DFT results

[r2SCAN] Al3PSb2 (space group #119), (110) in-plane biaxial strain of -0.5%: strain normal to the (110) plane = 0.468 %
[r2SCAN] AlHO3Sr2 (space group #107), (110) in-plane biaxial strain of -1.5%: strain normal to the (110) plane = 0.493 %
[r2SCAN] SSeSr2 (space group #123), (110) in-plane biaxial strain of -1.5%: strain normal to the (110) plane = 0.465 %
[r2SCAN] LaPdZnGe2 (space group I-4m2), -1% biaxial strain in the (110) plane: strain normal to the (110) plane = 0.958 %
[r2SCAN] V2Mn (space group I4/mmm), -1% biaxial strain in the (110) plane: strain normal to the (110) plane = 0.915 %
[r2SCAN] Br4Rb2Se (space group #139), (110) in-plane biaxial strain of -1%: strain normal to the (110) plane = 0.759 %
[r2SCAN] TlSe-type GaInTe2 (space group #140), (110) in-plane biaxial strain of +1%: strain normal to the (110) plane = -0.664 %
[r2SCAN] Ir2RhV (space group #123), (110) in-plane biaxial strain of -2%: strain normal to the (110) plane = 1.183 %
[r2SCAN] LaAg2Al2 (space group I4/mmm), -0.75% biaxial strain in the (110) plane: strain normal to the (110) plane = 0.834 %
[r2SCAN] Al2SnSe (space group I-42d), +2% biaxial strain in the (110) plane: strain normal to the (110) plane = -1.061 %
[r2SCAN] Ni2Si2Zr (space group #139), (110) in-plane biaxial strain of -0.75%: strain normal to the (110) plane = 0.697 %
[r2SCAN] chalcopyrite As2MgSi, (110) in-plane biaxial strain of -3%: strain normal to the (110) plane = 2.738 %
[r2SCAN] chalcopyrite N2SiZn, (110) in-plane biaxial strain of +2%: strain normal to the (110) plane = -1.133 %
[HSE06] chalcopyrite CdGeP2, (110) in-plane biaxial strain of -3%: strain normal to the (110) plane = 2.291 %
[r2SCAN] Sc2ZnAl (space group P4/mmm), +1% biaxial strain in the (110) plane: strain normal to the (110) plane = -0.406 %
[HSE06] Al2As3In2P (space group #115), (110) in-plane biaxial strain of +2%: strain normal to the (110) plane = -2.043 %
[r2SCAN] Ag5BrI4 (space group #139), (110) in-plane biaxial strain of -2%: strain normal to the (110) plane = 2.214 %
[r2SCAN] BInN2 (space group #115), (110) in-plane biaxial strain of -1.5%: strain normal to the (110) plane = 1.491 %
[r2SCAN] Pd5Ti3 (space group #123), (110) in-plane biaxial strain of +1.6%: strain normal to the (110) plane = -1.292 %
[r2SCAN] Li3NbO4 (space group #139), (110) in-plane biaxial strain of +1.5%: strain normal to the (110) plane = -0.667 %
[r2SCAN] Ru5Si4Ta (space group #123), (110) in-plane biaxial strain of -0.75%: strain normal to the (110) plane = 0.786 %
[r2SCAN] BiNY2 (space group #129), (110) in-plane biaxial strain of -2%: strain normal to the (110) plane = 0.544 %
[HSE06] chalcopyrite AlCuS2, (110) in-plane biaxial strain of -3%: strain normal to the (110) plane = 2.530 %
[r2SCAN] D022 VAl3 (space group I4/mmm), +1% biaxial strain in the (110) plane: strain normal to the (110) plane = -0.228 %
[HSE06] PtS (space group #131), (110) in-plane biaxial strain of -1.6%: strain normal to the (110) plane = 2.629 %
[HSE06] In2LiSbTe2 (space group #119), (110) in-plane biaxial strain of +0.75%: strain normal to the (110) plane = -0.773 %
[HSE06] Al2GeS (space group #122), (110) in-plane biaxial strain of -1%: strain normal to the (110) plane = 0.600 %
[r2SCAN] Al2PSb (space group #115), (110) in-plane biaxial strain of +2%: strain normal to the (110) plane = -1.935 %
[PBEsol] Al4FeMn3 (space group #123), (110) in-plane biaxial strain of +3%: strain normal to the (110) plane = -1.956 %
[r2SCAN] BW2 (space group #140), (110) in-plane biaxial strain of -1.5%: strain normal to the (110) plane = 1.168 %
[r2SCAN] ScAlN2 (space group P-4m2), +2% biaxial strain in the (110) plane: strain normal to the (110) plane = -2.892 %
[r2SCAN] AuCuIn4 (space group P4/mmm), +1% biaxial strain in the (110) plane: strain normal to the (110) plane = -1.008 %